## In₂O₃-GeO₂ glass (26.1 mol% GeO₂, balance In₂O₃)
r²SCAN+rVV10 results
remark: a learned potential made the glass
harmonic heat capacity (500 K): 0.434 J/(g K)
harmonic heat capacity (600 K): 0.447 J/(g K)